Relaxed structures from a DFT study of CH3I adsorbed on Pt(111)

They can include metastable forms and reference structures, such as a clean host or a free molecule. Learned potentials proposed many of the starting structures, and made any amorphous part.

A slab (CH3IPt76), relaxed in rev-vdW-DF2 with the first 38 atoms held:
81
Lattice="12.1874 0 0 -6.0937 10.5546 0 0 0 25" pbc="T T F"
Pt 0 0 6
Pt 4.811 0.555 6
Pt 9.622 1.111 6
Pt 2.245 1.667 6
Pt 7.056 2.222 6
Pt -0.321 2.777 6
Pt 4.49 3.333 6
Pt 9.301 3.889 6
Pt 1.924 4.444 6
Pt 6.735 5 6
Pt -0.641 5.555 6
Pt 4.169 6.111 6
Pt -3.207 6.666 6
Pt 1.604 7.222 6
Pt 6.414 7.777 6
Pt -0.962 8.333 6
Pt 3.849 8.888 6
Pt -3.528 9.444 6
Pt 1.283 9.999 6
Pt 3.207 0.37 8.283
Pt 8.018 0.926 8.283
Pt 0.641 1.481 8.283
Pt 5.452 2.037 8.283
Pt 10.263 2.592 8.283
Pt 2.886 3.148 8.283
Pt 7.697 3.703 8.283
Pt 0.321 4.259 8.283
Pt 5.132 4.814 8.283
Pt -2.245 5.37 8.283
Pt 2.566 5.925 8.283
Pt 7.377 6.481 8.283
Pt 0 7.036 8.283
Pt 4.811 7.592 8.283
Pt -2.566 8.147 8.283
Pt 2.245 8.703 8.283
Pt -5.132 9.258 8.283
Pt -0.321 9.814 8.283
Pt 4.49 10.369 8.283
Pt 6.419 0.742 10.537
Pt 11.23 1.294 10.543
Pt 8.666 2.407 10.541
Pt 6.1 3.515 10.537
Pt -1.277 4.074 10.538
Pt 3.531 4.63 10.54
Pt 8.343 5.184 10.541
Pt 0.96 5.74 10.535
Pt 5.775 6.292 10.544
Pt -1.603 6.852 10.543
Pt 3.208 7.405 10.543
Pt -4.168 7.961 10.539
Pt 0.643 8.519 10.542
Pt 5.457 9.069 10.537
Pt -1.922 9.629 10.543
Pt 2.891 10.183 10.542
Pt 1.612 0.192 10.562
Pt 3.841 1.851 10.566
Pt 1.296 2.95 10.569
Pt 4.846 0.553 12.827
Pt 9.623 1.121 12.839
Pt 7.069 2.232 12.839
Pt -0.341 2.799 12.832
Pt 4.519 3.363 12.823
Pt 9.303 3.902 12.839
Pt 1.928 4.486 12.822
Pt 6.75 5.01 12.839
Pt -0.635 5.567 12.84
Pt 4.179 6.125 12.842
Pt -3.199 6.669 12.838
Pt 1.611 7.239 12.839
Pt 6.421 7.782 12.84
Pt -0.951 8.337 12.839
Pt 3.851 8.895 12.837
Pt -3.515 9.423 12.835
Pt 1.297 10.006 12.838
Pt 6.079 10.546 12.827
Pt 2.25 1.684 12.921
I 2.219 1.394 15.539
H 1.784 4.035 15.799
H 3.565 3.701 15.882
C 2.572 3.418 16.242
H 2.512 3.372 17.333

A slab (CH3IPt76), relaxed in rev-vdW-DF2 with the first 38 atoms held:
81
Lattice="12.1874 0 0 -6.0937 10.5546 0 0 0 25" pbc="T T F"
Pt 0 0 6
Pt 4.811 0.555 6
Pt 9.622 1.111 6
Pt 2.245 1.667 6
Pt 7.056 2.222 6
Pt -0.321 2.777 6
Pt 4.49 3.333 6
Pt 9.301 3.889 6
Pt 1.924 4.444 6
Pt 6.735 5 6
Pt -0.641 5.555 6
Pt 4.169 6.111 6
Pt -3.207 6.666 6
Pt 1.604 7.222 6
Pt 6.414 7.777 6
Pt -0.962 8.333 6
Pt 3.849 8.888 6
Pt -3.528 9.444 6
Pt 1.283 9.999 6
Pt 3.207 0.37 8.283
Pt 8.018 0.926 8.283
Pt 0.641 1.481 8.283
Pt 5.452 2.037 8.283
Pt 10.263 2.592 8.283
Pt 2.886 3.148 8.283
Pt 7.697 3.703 8.283
Pt 0.321 4.259 8.283
Pt 5.132 4.814 8.283
Pt -2.245 5.37 8.283
Pt 2.566 5.925 8.283
Pt 7.377 6.481 8.283
Pt 0 7.036 8.283
Pt 4.811 7.592 8.283
Pt -2.566 8.147 8.283
Pt 2.245 8.703 8.283
Pt -5.132 9.258 8.283
Pt -0.321 9.814 8.283
Pt 4.49 10.369 8.283
Pt 11.236 1.306 10.543
Pt 8.67 2.413 10.538
Pt 6.109 3.526 10.532
Pt -1.267 4.081 10.538
Pt 3.528 4.646 10.532
Pt 8.35 5.19 10.54
Pt 0.966 5.747 10.539
Pt 5.776 6.302 10.542
Pt -1.597 6.859 10.539
Pt 3.21 7.421 10.541
Pt -4.164 7.962 10.532
Pt 0.648 8.531 10.542
Pt 5.461 9.081 10.538
Pt 2.892 10.198 10.538
Pt 1.616 0.191 10.554
Pt 6.398 0.748 10.582
Pt 3.854 1.856 10.556
Pt 1.307 2.949 10.584
Pt -1.92 9.639 10.553
Pt -0.005 0.024 12.828
Pt 9.642 1.146 12.843
Pt 7.108 2.277 12.843
Pt 4.528 3.418 12.79
Pt 9.325 3.926 12.841
Pt 1.937 4.518 12.845
Pt 6.764 5.038 12.837
Pt -0.622 5.587 12.844
Pt 4.186 6.159 12.841
Pt -3.187 6.685 12.838
Pt 1.624 7.261 12.842
Pt 6.425 7.804 12.836
Pt -0.931 8.341 12.829
Pt 3.868 8.918 12.839
Pt -3.531 9.414 12.827
Pt 1.34 10.019 12.848
Pt 4.909 0.593 12.886
Pt 2.212 1.761 12.889
Pt -0.337 2.828 12.851
I 3.357 0.736 15.118
H 5.088 2.746 15.731
H 3.377 3.333 15.938
C 4.102 2.545 16.16
H 4.138 2.276 17.221

A slab (CH3IPt76), relaxed in rev-vdW-DF2 with the first 38 atoms held:
81
Lattice="12.1874 0 0 -6.0937 10.5546 0 0 0 25" pbc="T T F"
Pt 0 0 6
Pt 4.811 0.555 6
Pt 9.622 1.111 6
Pt 2.245 1.667 6
Pt 7.056 2.222 6
Pt -0.321 2.777 6
Pt 4.49 3.333 6
Pt 9.301 3.889 6
Pt 1.924 4.444 6
Pt 6.735 5 6
Pt -0.641 5.555 6
Pt 4.169 6.111 6
Pt -3.207 6.666 6
Pt 1.604 7.222 6
Pt 6.414 7.777 6
Pt -0.962 8.333 6
Pt 3.849 8.888 6
Pt -3.528 9.444 6
Pt 1.283 9.999 6
Pt 3.207 0.37 8.283
Pt 8.018 0.926 8.283
Pt 0.641 1.481 8.283
Pt 5.452 2.037 8.283
Pt 10.263 2.592 8.283
Pt 2.886 3.148 8.283
Pt 7.697 3.703 8.283
Pt 0.321 4.259 8.283
Pt 5.132 4.814 8.283
Pt -2.245 5.37 8.283
Pt 2.566 5.925 8.283
Pt 7.377 6.481 8.283
Pt 0 7.036 8.283
Pt 4.811 7.592 8.283
Pt -2.566 8.147 8.283
Pt 2.245 8.703 8.283
Pt -5.132 9.258 8.283
Pt -0.321 9.814 8.283
Pt 4.49 10.369 8.283
Pt 1.604 0.186 10.543
Pt 6.414 0.739 10.543
Pt 11.225 1.295 10.539
Pt 3.849 1.852 10.542
Pt 8.662 2.403 10.538
Pt 1.285 2.962 10.543
Pt 6.096 3.518 10.542
Pt 3.531 4.631 10.538
Pt 8.341 5.183 10.541
Pt 5.779 6.296 10.542
Pt 3.211 7.404 10.538
Pt -4.164 7.964 10.537
Pt 0.643 8.518 10.541
Pt 5.455 9.073 10.541
Pt -1.927 9.627 10.536
Pt 2.886 10.181 10.544
Pt -1.275 4.079 10.561
Pt 0.957 5.737 10.563
Pt -1.59 6.835 10.573
Pt 0.006 0.003 12.839
Pt 4.815 0.573 12.839
Pt 9.625 1.118 12.839
Pt 2.254 1.671 12.841
Pt 7.055 2.23 12.837
Pt -0.311 2.756 12.832
Pt 4.501 3.34 12.838
Pt 9.283 3.882 12.825
Pt 1.958 4.441 12.829
Pt 6.734 5.011 12.84
Pt 4.179 6.121 12.838
Pt -3.234 6.688 12.83
Pt 1.629 7.252 12.825
Pt 6.414 7.792 12.839
Pt -0.96 8.377 12.828
Pt 3.86 8.901 12.837
Pt -3.524 9.456 12.841
Pt 1.29 10.015 12.842
Pt -0.648 5.578 12.917
I -0.47 5.297 15.527
H -1.064 7.904 15.832
H -2.588 6.923 15.856
C -1.571 7.026 16.244
H -1.525 6.983 17.337

A slab (CH3IPt76), relaxed in rev-vdW-DF2 with the first 38 atoms held:
81
Lattice="12.1874 0 0 -6.0937 10.5546 0 0 0 25" pbc="T T F"
Pt 0 0 6
Pt 4.811 0.555 6
Pt 9.622 1.111 6
Pt 2.245 1.667 6
Pt 7.056 2.222 6
Pt -0.321 2.777 6
Pt 4.49 3.333 6
Pt 9.301 3.889 6
Pt 1.924 4.444 6
Pt 6.735 5 6
Pt -0.641 5.555 6
Pt 4.169 6.111 6
Pt -3.207 6.666 6
Pt 1.604 7.222 6
Pt 6.414 7.777 6
Pt -0.962 8.333 6
Pt 3.849 8.888 6
Pt -3.528 9.444 6
Pt 1.283 9.999 6
Pt 3.207 0.37 8.283
Pt 8.018 0.926 8.283
Pt 0.641 1.481 8.283
Pt 5.452 2.037 8.283
Pt 10.263 2.592 8.283
Pt 2.886 3.148 8.283
Pt 7.697 3.703 8.283
Pt 0.321 4.259 8.283
Pt 5.132 4.814 8.283
Pt -2.245 5.37 8.283
Pt 2.566 5.925 8.283
Pt 7.377 6.481 8.283
Pt 0 7.036 8.283
Pt 4.811 7.592 8.283
Pt -2.566 8.147 8.283
Pt 2.245 8.703 8.283
Pt -5.132 9.258 8.283
Pt -0.321 9.814 8.283
Pt 4.49 10.369 8.283
Pt 1.608 0.18 10.543
Pt 11.23 1.296 10.538
Pt 1.289 2.96 10.539
Pt 6.103 3.508 10.55
Pt -1.283 4.065 10.538
Pt 3.524 4.634 10.526
Pt 8.341 5.18 10.544
Pt 0.962 5.737 10.54
Pt 5.774 6.29 10.539
Pt -1.604 6.846 10.539
Pt 3.209 7.407 10.541
Pt -4.162 7.958 10.54
Pt 0.642 8.51 10.539
Pt 5.458 9.069 10.541
Pt 2.896 10.182 10.539
Pt 6.421 0.734 10.558
Pt 3.857 1.84 10.551
Pt 8.644 2.4 10.573
Pt -1.911 9.643 10.573
Pt 9.664 1.1 12.839
Pt 2.23 1.673 12.836
Pt -0.311 2.781 12.841
Pt 4.466 3.378 12.79
Pt 9.333 3.908 12.842
Pt 1.925 4.448 12.841
Pt 6.745 5.025 12.835
Pt -0.625 5.548 12.837
Pt 4.178 6.12 12.841
Pt -3.199 6.667 12.842
Pt 1.618 7.207 12.841
Pt 6.421 7.781 12.839
Pt -0.949 8.297 12.837
Pt 3.873 8.88 12.841
Pt -3.542 9.428 12.842
Pt 1.332 9.948 12.828
Pt -6.081 10.554 12.84
Pt 4.785 0.517 12.887
Pt 7.108 2.248 12.886
I 6.121 1.142 15.184
H 3.912 2.591 15.797
H 5.375 3.671 15.815
C 4.938 2.727 16.151
H 5.048 2.56 17.228

A slab (CH3IPt76), relaxed in rev-vdW-DF2 with the first 38 atoms held:
81
Lattice="12.1874 0 0 -6.0937 10.5546 0 0 0 25" pbc="T T F"
Pt 0 0 6
Pt 4.811 0.555 6
Pt 9.622 1.111 6
Pt 2.245 1.667 6
Pt 7.056 2.222 6
Pt -0.321 2.777 6
Pt 4.49 3.333 6
Pt 9.301 3.889 6
Pt 1.924 4.444 6
Pt 6.735 5 6
Pt -0.641 5.555 6
Pt 4.169 6.111 6
Pt -3.207 6.666 6
Pt 1.604 7.222 6
Pt 6.414 7.777 6
Pt -0.962 8.333 6
Pt 3.849 8.888 6
Pt -3.528 9.444 6
Pt 1.283 9.999 6
Pt 3.207 0.37 8.283
Pt 8.018 0.926 8.283
Pt 0.641 1.481 8.283
Pt 5.452 2.037 8.283
Pt 10.263 2.592 8.283
Pt 2.886 3.148 8.283
Pt 7.697 3.703 8.283
Pt 0.321 4.259 8.283
Pt 5.132 4.814 8.283
Pt -2.245 5.37 8.283
Pt 2.566 5.925 8.283
Pt 7.377 6.481 8.283
Pt 0 7.036 8.283
Pt 4.811 7.592 8.283
Pt -2.566 8.147 8.283
Pt 2.245 8.703 8.283
Pt -5.132 9.258 8.283
Pt -0.321 9.814 8.283
Pt 4.49 10.369 8.283
Pt 1.607 0.187 10.537
Pt 6.417 0.739 10.541
Pt 3.854 1.852 10.542
Pt 1.287 2.959 10.538
Pt 6.099 3.519 10.537
Pt -1.282 4.074 10.541
Pt 3.53 4.629 10.54
Pt 8.336 5.183 10.536
Pt 0.962 5.737 10.544
Pt 5.773 6.296 10.543
Pt -1.605 6.849 10.543
Pt 3.207 7.406 10.539
Pt -4.169 7.963 10.542
Pt 0.644 8.514 10.538
Pt 5.454 9.072 10.543
Pt -1.922 9.628 10.542
Pt 11.22 1.293 10.563
Pt 8.673 2.391 10.573
Pt 2.894 10.189 10.561
Pt 4.809 0.566 12.84
Pt 2.255 1.677 12.838
Pt 7.029 2.244 12.83
Pt -0.296 2.808 12.825
Pt 4.489 3.347 12.839
Pt 9.302 3.933 12.828
Pt 1.935 4.456 12.838
Pt 6.738 5.011 12.841
Pt -0.635 5.571 12.842
Pt 4.174 6.113 12.838
Pt -3.204 6.683 12.839
Pt 1.606 7.228 12.839
Pt 6.422 7.781 12.841
Pt -0.964 8.34 12.837
Pt 3.858 8.866 12.831
Pt -3.517 9.45 12.838
Pt 1.264 9.992 12.825
Pt -6.061 10.552 12.829
Pt 9.615 1.134 12.917
I 9.79 0.853 15.528
H 9.14 3.446 15.835
H 7.636 2.433 15.853
C 8.65 2.557 16.244
H 8.694 2.512 17.337
